{"formula": "clean Si-Co-Si trilayer-terminated CoSi₂(111)", "case": "surface Co atom (bonded to 7 Si, and to O of the adsorbate; 0.7 Å below the adsorbate-free surface's top heavy atom) beside intact adsorbed HCHO, surface coverage 0.91 nm⁻²", "xc": "PBEsol ΔSCF on r2SCAN+rVV10 geometries", "remark": "its lab check passed, but had no case like this; its calibration, in a metal, may not carry over", "binding energy Eb of the cobalt 2p3/2 level with respect to the Fermi energy after calibration to one experimental line [eV]": 778.22}
{"formula": "pristine Co(0001)", "case": "surface Co atom (bonded to H and 9 Co, and to Si of the adsorbate; 0.1 Å above the adsorbate-free surface's top heavy atom) beside reacted SiH(NMe2)3 (split into C6H18N3Si (on Co) and H (on Co)), surface coverage 1.19 nm⁻²", "xc": "PBEsol ΔSCF on r2SCAN+rVV10 geometries", "remark": "its lab check passed, but had no case like this; its calibration, in a metal, may not carry over; other products may be lower; about the mean of a spin-split line", "binding energy Eb of the cobalt 2p3/2 level with respect to the Fermi energy after calibration to one experimental line [eV]": 778.29}